Computed values

compound, functional, result
orthorhombic Ca2Si, r2SCAN, ΔE vs. competing phases -43 meV per atom
2H-SnS2, r²SCAN+rVV10, hole effective mass in the heaviest direction 3.63 m_e; VB1–VB2 splitting at the VBM 0.41 eV; minimum energy separation to the next conduction band for states near the CBM 3.21 eV; smallest separation ΔE_min to the next band for near-edge hole states 0.02 eV